When Fe4CoSiB2 [I4/mcm] is calculated with DFT-r2SCAN, the ρ is 7.11 g cm⁻³, the energy above the lowest-energy combination of other phases is 82 meV/atom, the cohesive energy (E_coh) is 5.28 eV per atom and the DOS(EF) is 0.73 per eV per atom.
We ran DFT-r2SCAN on VAl [Cmmm] and found that its ρ is 4.45 g cm⁻³, its cohesive energy (E_coh) is 4.44 eV per atom and its DOS(EF) is 0.37 per eV per atom.
We ran DFT-r2SCAN on TbFeAl4 [Cmcm] (treated as non-magnetic) and found that its ρ is 5.22 g cm⁻³ and its DOS(EF) is 0.573 per eV per atom.
When double hexagonal close-packed La is calculated with DFT-r2SCAN, the ρ is 6.19 g cm⁻³, the energy above the lowest-energy combination of other phases is 0 meV/atom, the cohesive energy (E_coh) is 3.93 eV per atom and the DOS(EF) is 1.63 per eV per atom. Measurements on it find a density of 6.145 g/cm³ (hexagonal close packed, 298 K) and a cohesive energy of 103 kcal/mol.
When GdRhZn4 [P-6m2] is calculated with r2SCAN+rVV10, the ρ is 8.73 g cm⁻³, the energy above the lowest-energy combination of other phases is 31 meV/atom, the cohesive energy (E_coh) is 3.25 eV per atom and the DOS(EF) is 0.51 per eV per atom.
When Mn3Co4Si [I4/mmm] is calculated with DFT-r2SCAN, the ρ is 7.96 g cm⁻³, the energy above the lowest-energy combination of other phases is 40 meV/atom, the cohesive energy (E_coh) is 4.46 eV per atom and the DOS(EF) is 0.54 per eV per atom.
We ran DFT-PBEsol on spinel MgCr2O4 and found that its ρ is 4.48 g cm⁻³ and its energy above the lowest-energy combination of other phases is -14 meV/atom. Measurements on MgCr2O4 (Fd-3m) find a density of 4.415 g/cm³ (picrochromite, spinel, 299 K, X-ray diffraction).
We ran r2SCAN+U on HoFeO3 perovskite and found that its ρ is 8.01 g cm⁻³ and its energy above the lowest-energy combination of other phases is -16 meV/atom. Experimentally, it has a density of 7.956 g/cm³ (single crystal, X-ray density, X-ray diffraction).